First-principles data

near-interface oxygen vacancy in a-ZrO$_{2}$/a-Al$_{2}$O$_{3}$, 3.1 Å into the amorphous Al2O3 from interface 2, at a site bonded to 3 Al by TASK (remark: one site in one model; a metastable level in HSE06; the defect moves or rebonds away from this site; not converged with the cell's size; a lower structure may be missing; the same calculation in HSE06 missed its lab check) → trap energy E$_{T}$ − E$_{V}$ for the +2/+1 transition, with respect to the a-ZrO$_{2}$ valence band 4.41 eV